Hf₀.₂₅Zr₀.₇₅O₂:Sr (Pca2₁, 3.12% cation-site substitution, 1.56% of O sites vacant for charge balance), stress-free, Zr₂₄Hf₇SrO₆₃ SQS supercell, one configuration by r2SCAN+rVV10 → average length of bonds to Sr 2.443 Å